First-principles data

Formula & System & Theory & Remark & Gibbs energy change under standard-state conditions at 25 °C [kJ/mol] \\
\hline
aqueous conversion of [Cu(C2H3N3)(H2O)5]²⁺ (octahedral, doublet, ligand bound by 1 ring N, protonated at ring N) to [Cu(C2H3N3)(H2O)4]²⁺ (square pyramidal, doublet, ligand bound by 1 ring N, protonated at ring N) & balanced by liquid water; ligand, in any protonation state: 1,2,4-triazole & ωB97M-V/SMD//B3LYP-D4 with no outer waters & not checked against measurements & 5.6 \\
aqueous conversion of [In(NH2OH)(OH)(H2O)4]²⁺ (octahedral, singlet, ligand bound by 1 O on N, protonated at amine N) to [In(NH2OH)(OH)(H2O)5]²⁺ (pentagonal bipyramidal, singlet, ligand bound by 1 amine N, protonated at O on N) & balanced by liquid water; ligand, in any protonation state: hydroxylamine & ωB97M-V/SMD//B3LYP-D4 with no outer waters & not checked against measurements & 22.6 \\
aqueous conversion of [Ga(C2H6O2)(H2O)4]³⁺ (octahedral, singlet, ligand bound by 2 alcohol OH, protonated at coordinated alcohol O ×2) to [Ga(C2H6O2)(H2O)5]³⁺ (octahedral, singlet, ligand bound by 1 alcohol OH, protonated at alcohol O and coordinated alcohol O) & balanced by liquid water; ligand, in any protonation state: ethylene glycol & PBE0-D3(BJ)/SMD//B3LYP-D4 with no outer waters & not checked against measurements & -10.7 \\
the aqueous conversion of [VO(OH)3(H2O)]⁻ (distorted trigonal bipyramidal, doublet) to [VO(OH)3]⁻ (tetrahedral, doublet) & balanced by liquid water & LC-ωPBE-D3(BJ)/SMD//B3LYP-D4 with no outer waters & not checked against measurements & 5.0 \\
the aqueous conversion of [Bi(C3H4N2)(OH)(H2O)5]²⁺ (distorted pentagonal bipyramidal, singlet, ligand bound by 1 ring N, protonated at ring N) to [Bi(C3H4N2)(OH)(H2O)4]²⁺ (pentagonal pyramidal, singlet, ligand bound by 1 ring N, protonated at ring N) & balanced by liquid water; ligand, in any protonation state: imidazole & ωB97M-V/SMD//B3LYP-D4 with no outer waters & not checked against measurements & -9.5 \\
aqueous conversion of [Ge(C6H5O7)(OH)2(H2O)]⁻ (octahedral, singlet, ligand bound by 1 alcohol O and 2 carboxyl O, protonated at carboxyl O) to [Ge(C6H5O7)(OH)2]⁻ (square pyramidal, singlet, ligand bound by 1 alcohol O and 2 carboxyl O, protonated at carboxyl O) & balanced by liquid water; ligand, in any protonation state: citrate & r2SCAN-D4/SMD//B3LYP-D4 with no outer waters & not checked against measurements & 12.6 \\
the aqueous conversion of [MoO3Cl]⁻ (tetrahedral, singlet) to [MoO2Cl(OH)2(H2O)]⁻ (octahedral, singlet) & balanced by liquid water & r2SCAN-D4/SMD//B3LYP-D4 with no outer waters & not checked against measurements & 21.4 \\
aqueous conversion of [Zr(C2O4)2(H2O)4] (square antiprismatic, singlet, ligand bound by 4 carboxyl O) to [Zr(C2O4)2(H2O)3] (capped octahedral, singlet, ligand bound by 4 carboxyl O) & balanced by liquid water; ligand, in any protonation state: oxalate & PBE0-D3(BJ)/SMD//B3LYP-D4 with no outer waters & not checked against measurements & 3.8 \\
aqueous conversion of [CuF2(H2O)4] (octahedral, doublet) to [CuF2(H2O)2] (square planar, doublet) & stoichiometry completed with H₂O(l) & LC-ωPBE-D3(BJ)/SMD//B3LYP-D4 with no outer waters & not checked against measurements & -13.9 \\
aqueous conversion of [Ta(H2PO2)(OH)4(H2O)] (octahedral, singlet, ligand bound by 1 O) to [TaO(H2PO2)(OH)2(H2O)] (square pyramidal, singlet, ligand bound by 1 O) & balanced by liquid water; ligand, in any protonation state: hypophosphite & r2SCAN-D4/SMD//B3LYP-D4 with no outer waters & not checked against measurements & 27.8 \\
the aqueous conversion of [Fe(CN)2(H2O)4] (octahedral, quintet, ligand bound by 2 C) to [Fe(CN)2(H2O)4] (octahedral, singlet, ligand bound by 2 C) & ligand, in any protonation state: cyanide & ωB97M-V/SMD//B3LYP-D4 with no outer waters & not checked against measurements & 58.6 \\
aqueous conversion of [Ca(NO3)(H2O)6]⁺ (distorted dodecahedral, singlet, ligand bound by 2 O) to [Ca(NO3)(H2O)7]⁺ (dodecahedral, singlet, ligand bound by 1 O) & balanced by liquid water; ligand, in any protonation state: nitrate & r2SCAN-D4/SMD//B3LYP-D4 with no outer waters & not checked against measurements & 7.3 \\
aqueous conversion of [In(C6H4O2)2(H2O)2]⁻ (octahedral, singlet, ligand bound by 4 phenolic O) to [In(C6H4O2)2(H2O)]⁻ (square pyramidal, singlet, ligand bound by 4 phenolic O) & balanced by liquid water; ligand, in any protonation state: catecholate & LC-ωPBE-D3(BJ)/SMD//B3LYP-D4 with no outer waters & not checked against measurements & 4.6 \\
aqueous conversion of [Mn(NH3)6]³⁺ (octahedral, quintet) to [Mn(NH3)6]³⁺ (octahedral, triplet) & - & r2SCAN-D4/SMD//B3LYP-D4 with no outer waters & not checked against measurements & 26.5 \\
aqueous conversion of [TiF2(OH)2(H2O)2] (distorted octahedral, singlet) to [TiOF2(H2O)2] (square pyramidal, singlet) & stoichiometry completed with H₂O(l) & ωB97M-V/SMD//B3LYP-D4 with no outer waters & not checked against measurements & 17.2 \\
aqueous conversion of [Cu(C2O4)(H2O)]⁻ (distorted T-shaped, singlet, ligand bound by 2 carboxyl O) to [Cu(C2O4)(H2O)2]⁻ (tetrahedral, singlet, ligand bound by 2 carboxyl O) & balanced by liquid water; ligand, in any protonation state: oxalate & PBE0-D3(BJ)/SMD//B3LYP-D4 with no outer waters & not checked against measurements & 15.4 \\
the aqueous conversion of [AlF5(H2O)]²⁻ (octahedral, singlet) to [AlF5]²⁻ (trigonal bipyramidal, singlet) & balanced by liquid water & PBE0-D3(BJ)/SMD//B3LYP-D4 with no outer waters & not checked against measurements & -23.1 \\
aqueous conversion of [Ta(HCO3)(OH)4(H2O)] (distorted octahedral, singlet, ligand bound by 1 O, protonated at O) to [Ta(CO3)(OH)3(H2O)] (octahedral, singlet, ligand bound by 2 O) & balanced by liquid water; ligand, in any protonation state: carbonate & r2SCAN-D4/SMD//B3LYP-D4 with no outer waters & not checked against measurements & -3.5 \\
aqueous conversion of [Hg(CH3N5)(OH)(H2O)2]⁺ (distorted seesaw, singlet, ligand bound by 1 ring N, protonated at ring N) to [Hg(CH3N5)(OH)]⁺ (linear, singlet, ligand bound by 1 ring N, protonated at ring N) & balanced by liquid water; ligand, in any protonation state: 5-aminotetrazolate & PBE0-D3(BJ)/SMD//B3LYP-D4 with no outer waters & not checked against measurements & -9.2 \\
aqueous conversion of [CeF(H2O)7]²⁺ (distorted dodecahedral, doublet) to [CeF(H2O)6]²⁺ (pentagonal bipyramidal, doublet) & stoichiometry completed with H₂O(l) & ωB97M-V/SMD//B3LYP-D4 with no outer waters & not checked against measurements & 7.3 \\
aqueous conversion of [Ga(C2H7NO)(H2O)4]³⁺ (octahedral, singlet, ligand bound by 1 alcohol OH and 1 amine N, protonated at coordinated alcohol O) to [Ga(C2H7NO)(H2O)5]³⁺ (octahedral, singlet, ligand bound by 1 amine N, protonated at alcohol O) & balanced by liquid water; ligand, in any protonation state: ethanolamine & LC-ωPBE-D3(BJ)/SMD//B3LYP-D4 with no outer waters & not checked against measurements & 19.4 \\
the aqueous conversion of [Co(C3H2O4)2(H2O)2]²⁻ (octahedral, quartet, ligand bound by 4 carboxyl O) to [Co(C3H2O4)2(H2O)3]²⁻ (octahedral, quartet, ligand bound by 3 carboxyl O) & balanced by liquid water; ligand, in any protonation state: malonate & PBE0-D3(BJ)/SMD//B3LYP-D4 with no outer waters & not checked against measurements & 14.6 \\
the aqueous conversion of [Mn(H3SiO4)(H2O)5]⁺ (octahedral, sextet, ligand bound by 1 O, protonated at O ×3) to [Mn(H3SiO4)(H2O)6]⁺ (pentagonal bipyramidal, sextet, ligand bound by 1 O, protonated at O ×3) & balanced by liquid water; ligand, in any protonation state: silicate & ωB97M-V/SMD//B3LYP-D4 with no outer waters & not checked against measurements & 25.3 \\
the aqueous conversion of [TaO(C6H4O2)(OH)2(H2O)]⁻ (distorted octahedral, singlet, ligand bound by 2 phenolic O) to [Ta(C6H4O2)(OH)4]⁻ (octahedral, singlet, ligand bound by 2 phenolic O) & balanced by liquid water; ligand, in any protonation state: catecholate & PBE0-D3(BJ)/SMD//B3LYP-D4 with no outer waters & not checked against measurements & -1.3 \\
aqueous conversion of [MnCl(OH)(H2O)4]⁺ (octahedral, quintet) to [MnCl(OH)(H2O)3]⁺ (square pyramidal, quintet) & stoichiometry completed with H₂O(l) & ωB97M-V/SMD//B3LYP-D4 with no outer waters & not checked against measurements & 7.8 \\
the aqueous conversion of [Co(NH3)4(H2O)2]²⁺ (octahedral, quartet) to [Co(NH3)4(H2O)2]²⁺ (octahedral, doublet) & - & ωB97M-V/SMD//B3LYP-D4 with no outer waters & not checked against measurements & 31.0 \\
aqueous conversion of [Zn(CH3S)(H2O)4]⁺ (distorted trigonal bipyramidal, singlet, ligand bound by 1 thiol S) to [Zn(CH3S)(H2O)5]⁺ (octahedral, singlet, ligand bound by 1 thiol S) & balanced by liquid water; ligand, in any protonation state: methanethiolate & LC-ωPBE-D3(BJ)/SMD//B3LYP-D4 with no outer waters & not checked against measurements & 12.4 \\
aqueous conversion of [Cu(NH2OH)(H2O)5]²⁺ (octahedral, doublet, ligand bound by 1 amine N, protonated at O on N) to [Cu(NH2OH)(H2O)4]²⁺ (square pyramidal, doublet, ligand bound by 1 amine N, protonated at O on N) & balanced by liquid water; ligand, in any protonation state: hydroxylamine & r2SCAN-D4/SMD//B3LYP-D4 with no outer waters & not checked against measurements & 11.0 \\
conversion of singlet distorted octahedral [ReO$_{2}$Cl$_{2}$(OH)(H$_{2}$O)] to singlet trigonal bipyramidal [ReO$_{2}$Cl$_{2}$(OH)] in aqueous solution & stoichiometry completed with H₂O(l) & LC-ωPBE-D3(BJ)/SMD//B3LYP-D4 with no outer waters & not checked against measurements & 19.6 \\
aqueous conversion of [TiO(C2O4)(OH)2]²⁻ (square pyramidal, singlet, ligand bound by 2 carboxyl O) to [Ti(C2O4)(OH)4]²⁻ (octahedral, singlet, ligand bound by 2 carboxyl O) & balanced by liquid water; ligand, in any protonation state: oxalate & ωB97M-V/SMD//B3LYP-D4 with 12 explicit outer waters and a learned potential's vibrations & not checked against measurements; unsure by about 10 kJ/mol & 13.0 \\
aqueous conversion of [Ag(C2O4)(H2O)2]⁻ (roughly tetrahedral, singlet, ligand bound by 2 carboxyl O) to [Ag(C2O4)(H2O)]⁻ (T-shaped, singlet, ligand bound by 2 carboxyl O) & balanced by liquid water; ligand, in any protonation state: oxalate & r2SCAN-D4/SMD//B3LYP-D4 with no outer waters & not checked against measurements & 2.1 \\
the aqueous conversion of [Pb(C3H2O4)(H2O)3] (distorted seesaw, singlet, ligand bound by 1 carboxyl O) to [Pb(C3H2O4)(H2O)] (trigonal pyramidal, singlet, ligand bound by 2 carboxyl O) & balanced by liquid water; ligand, in any protonation state: malonate & r2SCAN-D4/SMD//B3LYP-D4 with no outer waters & not checked against measurements & -4.5 \\